{"compound": "Ge₇SbSi₁₆", "space_group": "C2/m", "system": "dopants on nearby sites", "method": "PET-OMat-S (machine-learned potential)", "defect pairing energy (negative when pairing is favourable) [eV]": 0.380}
{"compound": "zinc silicate (Zn₂SiO₄)", "space_group": "I-42m", "system": "(100) face, 11.8 Å thick", "method": "r²SCAN", "average nearest-neighbor distance [Å]": 1.710, "slab thickness between the outermost nuclei [Å]": 11.46, "shortest interatomic distance d_min [Å]": 1.597}
{"compound": "TeSe₂", "system": "Bi(Te) center in a sheet, substituted fraction x = 1/12", "method": "HSE06", "remark": "doubtful: the cells may differ in a second way, such as a distortion that only some of them made, so their differences needn't come from the stated change", "a [Å]": 4.080, "b lattice parameter [Å]": 5.211, "vertical distance between the top and bottom atoms [Å]": 1.920, "ΔA_atom/A_atom [%]": 5.446}
{"compound": "Nb₃W₆TaMo₂", "space_group": "Immm", "method": "LDA", "calculated bandgap [eV]": 0.00}
{"compound": "NiAu₃", "space_group": "P4/mmm", "method": "AM05", "remark": "doubtful: the average over energy may be far from the value at the Fermi level itself, and can even change the other way", "density of electronic states g(E) within roughly 0.4 eV on either side of the Fermi level [states/eV per atom]": 0.966}
{"compound": "Rb2PdBr4Cl2", "space_group": "I4/mmm", "system": "(101) surface, 11.8 Å film", "method": "TASK", "IP [eV]": 6.50}
{"compound": "Hf₆MnZn₅", "space_group": "Immm", "system": "neutral Va(Hf) center (next to 6 Hf, 1 Mn and 7 Zn), 24-site supercell", "method": "GGA-PBEsol", "density of electronic states g(E) within roughly 0.4 eV on either side of the Fermi level [states/eV per atom]": 0.681}
{"compound": "(010) Mg₂HgS₃ surface", "space_group": "Fdd2", "system": "18.2 Å thick", "method": "SCAN+rVV10", "CBM depth below vacuum [eV]": 4.22}
{"compound": "BaPdCu₅P₂", "space_group": "P4/mmm", "system": "As(P) center, substituted fraction x = 1/8", "method": "GGA-PBEsol", "density of electronic states g(E) within roughly 0.4 eV on either side of the Fermi level [states/eV per atom]": 0.373}
{"compound": "ordered SnS₁.₅Te₀.₅", "space_group": "P3m1", "system": "Br(S) center (site 3 of 6), substituted fraction x = 1/18", "method": "r2SCAN+D3(BJ)", "a [Å]": 3.777, "lattice parameter c [Å]": 24.92, "average distance from the dopant site to its 3 nearest neighbors [Å]": 2.905, "per-atom volume change ΔV/V_0 [%]": 1.987}
{"compound": "InGa5N6", "space_group": "C2", "system": "(100) surface, 4.9 Å film", "method": "GGA-PBEsol", "calculated minimum direct band gap [eV]": 1.279}
{"compound": "(11-20) Mg₂Zn₃S₃Te₂ surface", "space_group": "R3m", "system": "6.1 Å thick", "method": "r²SCAN", "CBM depth below vacuum [eV]": 3.07}
{"compound": "CrCuAl₂", "space_group": "P4/mmm", "system": "Mn(Cr) center, substituted fraction x = 1/8", "method": "HSE06", "density of electronic states g(E) within roughly 0.4 eV on either side of the Fermi level [states/eV per atom]": 0.286, "spin polarisation of the electronic states near the Fermi level [%]": 1.51, "maximum site-projected spin moment [μ_B]": 3.638}
{"compound": "Ca2Au2Al", "system": "(100) film, about 15 Å thick (on the ordered crystal's own axes), with Ag for the outermost Au", "method": "HSE06", "calculated bandgap [eV]": 0.00}
{"compound": "Pd4Cu3Al2", "space_group": "P-3m1", "system": "(11-20) surface, 8.4 Å film", "method": "r²SCAN", "average nearest-neighbor distance [Å]": 2.512, "slab thickness between the outermost nuclei [Å]": 6.438, "shortest interatomic distance d_min [Å]": 2.425}
{"compound": "Nb₅Co₆Pt", "space_group": "Immm", "method": "r²SCAN", "volume per atom [Å3/atom]": 13.8}